Simulation summary

SnPb4SSe4 [R3m], (11-20) face, 6.4 Å film by DFT-PBEsol → γ_surf 0.49 J/m²
Ni3RuY4 [P4/mmm], neutral ruthenium-on-nickel antisite (Ru_Ni) (site 1 of 2), 32-atom cell by DFT (r2SCAN) → N(E) within ~0.4 eV of EF 0.550 states/eV per atom
Al5Mn2Sc [I4/mmm], (100) face, 9.8 Å film by hybrid DFT (HSE06) → N(E) within ~0.2 eV of EF 0.352 states/eV per atom, spin polarization around the Fermi energy -7.75 %, highest spin moment of any atom 4.218 μB
CrBaS3 [P6_3/mmc] by hybrid DFT (HSE06) → net spin moment 0.40 μ_B/atom
Ga3La3Ge [Imm2] by hybrid DFT (HSE06) (remark: doubtful: it includes the strain energy of another functional's geometry) → heat of formation -0.81 eV per atom
Ga3Al5Sb4As4 [Cm] by DFT-PBEsol → average volume per atom 26.3 A^3/atom
SnZn2Mg3 [P4/mmm], (110) face, 7.0 Å film by DFT-PBEsol → γ_surf 0.70 J/m²
ZnCs4As2 [R-3m], (11-20) face, 15.4 Å film by DFT-PBEsol → calculated Eg 0.51 eV
CuPt2 [I4_1/amd] by hybrid DFT (HSE06) → calculated Eg 0.00 eV
ScSb [P63/mmc] by HSE12s (remark: doubtful) → N(E) within ~0.4 eV of EF 0.110 states/eV per atom
Al7Ta [Fm-3m], substitutional mercury impurity at the aluminum site (Hg_Al) (next to 10 Al and 2 Ta), 1 in 56 by hybrid DFT (HSE06) → N(E) within ~0.4 eV of EF 0.517 states/eV per atom
Zr3MgC2 [P6_3/mmc] by optPBE-vdW → N(E) within ~0.4 eV of EF 0.574 states/eV per atom